Within r²SCAN+rVV10, GaI₄LiTl₂ (P2/m, no. 10) is found to have an average volume per atom of 36.1 Å3/atom. Within r²SCAN+rVV10, CsIrK₂O₂ (Pnnm, no. 58) is found to have an average volume per atom of 23.8 Å3/atom. Within r²SCAN+rVV10, cesium tetraiodogallate (I4̄, no. 82) is found to have an average volume per atom of 43.2 Å3/atom. Within r²SCAN+rVV10, MnNbS₄ (C2/m, no. 12) is found to have an average volume per atom of 19.4 Å3/atom. CuLa₂Pt₃ (Fmmm, no. 69) was studied in r²SCAN, where its average volume per atom equals 22.2 Å3/atom. Within r²SCAN+rVV10, Cs₂O₂ReS₂ (C2/c, no. 15) is found to have an average volume per atom of 27.1 Å3/atom. Ga₃I₈K (C2/m, no. 12) was studied in r²SCAN+rVV10, where its average volume per atom equals 43.2 Å3/atom. La2Pt4GeSi3 (P-4m2) was studied in r²SCAN, where its average volume per atom equals 18.6 Å3/atom.